DFT-r2SCAN run on Sc2FeS4 [#141], Fe-site Al (Al_Fe), 1/4 substitution (remark: doubtful: the run may have ended in a false, metastable or unconverged electronic or spin state) finished: density of states within about 0.4 eV of the Fermi level = 0.290 states/eV per atom, spin polarisation near the Fermi level = -77.72 %, net spin moment of the cell = 11.21 μB, largest spin moment on one atom = 3.368 μB